Computed values

We ran PBE0-D3(BJ) on the gas-phase reaction cyclo[CH(CH2CH3)CH2CH2CH2CH2CH2] → cyclo[C(CHCH3)CH2CH2CH2CH2CH2] + H2 (remark: not checked against measurements) and found that its molar enthalpy of reaction at 298 K is 125.4 kJ/mol and its ΔS_reaction (T = 298 K, P = 1 bar) is 126 J/(mol K).
We ran ωB97M-V//PBE0-D3(BJ) on the gas-phase reaction Rh(allyl)(chd) + H2 → RhH(chd) + propene (chd: 1,3-cyclohexadiene) (remark: not checked against measurements) and found that its reaction enthalpy change, ΔH_rxn (298 K) is 109.8 kJ/mol, its free energy change ΔG for the reaction at 298 K, 1 bar is 88 kJ/mol, its free energy change ΔG for the reaction at 500 K, 1 bar is 72 kJ/mol and its free energy change ΔG for the reaction at 700 K, 1 bar is 58 kJ/mol.
When the metathesis reaction Zn(C2H5)2 + AlI3 → Zn(C2H5)I + Al(C2H5)I2 in the gas phase is calculated with ωB97M-V//ωB97X-D3(BJ) (remark: not checked against measurements), the enthalpy change from reactants to products at 298 K is -54.3 kJ/mol, the reaction Gibbs energy ΔrG at 100 °C and 1 bar is -58.3 kJ/mol, the reaction Gibbs energy ΔrG at 200 °C and 1 bar is -59.4 kJ/mol, the reaction Gibbs energy ΔrG at 300 °C and 1 bar is -60.5 kJ/mol and the reaction Gibbs energy ΔrG at 400 °C and 1 bar is -61.5 kJ/mol.
We ran ωB97M-V//ωB97X-D3(BJ) on the gas-phase reaction Ga(C2H5)3 + CH3OH → Ga(C2H5)2(CH3O) + C2H6 and found that its enthalpy change from reactants to products at 298 K is -92.5 kJ/mol, its reaction Gibbs energy ΔrG at 100 °C and 1 bar is -89.7 kJ/mol, its reaction Gibbs energy ΔrG at 200 °C and 1 bar is -88.8 kJ/mol, its reaction Gibbs energy ΔrG at 300 °C and 1 bar is -87.8 kJ/mol and its reaction Gibbs energy ΔrG at 400 °C and 1 bar is -86.7 kJ/mol.
We ran CCSD(T)//PBE0-D3(BJ) on the gas-phase reaction SbMe3 + NH3 → SbMe2(NH2) + CH4 (remark: not checked against measurements) and found that its reaction enthalpy change, ΔH_rxn (298 K) is -15.2 kJ/mol.
When the gas-phase reaction AlH2(SiH3) → AlH + SiH4 is calculated with PBE0-D3(BJ) (remark: not checked against measurements), the reaction enthalpy change, ΔH_rxn (298 K) is 126.4 kJ/mol and the entropy of reaction, ΔS_rxn (T = 298 K, P = 1 bar) is 90 J/(mol K).
When the metathesis reaction MoF6 + TiCl4 → MoClF5 + TiCl3F in the gas phase is calculated with PW6B95-D3(BJ)//ωB97X-D3(BJ) (remark: not checked against measurements), the enthalpy change from reactants to products at 298 K is 2.6 kJ/mol.
We ran PBE0-D3(BJ)//ωB97X-D3(BJ) on the gas-phase protolysis Si(CH3)3(N(CH3)2) + CH3OH → Si(CH3)2(N(CH3)2)(OCH3) + CH4 and found that its enthalpy change from reactants to products at 298 K is -113.6 kJ/mol.
We ran CCSD(T)//PBE0-D3(BJ) on the gas-phase reaction AsH2I → AsH + HI (remark: not checked against measurements) and found that its reaction enthalpy change, ΔH_rxn (298 K) is 190.6 kJ/mol.
We ran ωB97M(2)//PBE0-D3(BJ) on the gas-phase reaction RuCp(dmpd) + H2 → Ru(dmpd)H + CpH (dmpd: 2,4-dimethylpentadienyl) (remark: not checked against measurements) and found that its reaction enthalpy change, ΔH_rxn (298 K) is 328.0 kJ/mol.
When the gas-phase reaction cymene → cyclo[C(CH3)CHCHC(CHCH3)CHCH] + CH3 (cymene: p-cymene) is calculated with optB88-vdW//PBE0-D3(BJ), the molar enthalpy of reaction at 298 K is 296.7 kJ/mol.
We ran ωB97M(2)//PBE0-D3(BJ) on the gas-phase reaction AlCl3 → AlCl2 + Cl (remark: not checked against measurements) and found that its molar enthalpy of reaction at 298 K is 479.1 kJ/mol.
We ran ωB97M(2)//PBE0-D3(BJ) on the gas-phase reaction Si(CH3)3(N(C(CH3)(NCH3))(CH3)) → Si(CH3)3(NC(CH3)(NCH3)) + CH3 (remark: not checked against measurements; a species has a lower, rearranged form) and found that its molar enthalpy of reaction at 298 K is 342.6 kJ/mol.
When the gas-phase reaction CH3CH2SH + Si(O)(OSiH3)3 → CH2CH2SH + Si(OH)(OSiH3)3 (second reactant: a molecular model of a non-bridging oxygen, which is an Si-O radical; surface modeled: silica) is calculated with PW6B95-D3(BJ)//ωB97X-D3(BJ) (remark: not checked against measurements), the enthalpy change from reactants to products at 298 K is -84.1 kJ/mol.
We ran CCSD(T)//ωB97X-D3(BJ) on the gas-phase ligand exchange Ni(CH2CHCH2)Cp + SiH2Cl2 → NiHCp + SiHCl2CH2CHCH2 (remark: not checked against measurements; a large T1 diagnostic) and found that its enthalpy change from reactants to products at 298 K is 147.9 kJ/mol.
We ran r²SCAN-D4//PBE0-D3(BJ) on the gas-phase reaction PbEt4 → PbHEt3 + C2H4 (remark: not checked against measurements) and found that its reaction enthalpy change, ΔH_rxn (298 K) is 104.6 kJ/mol.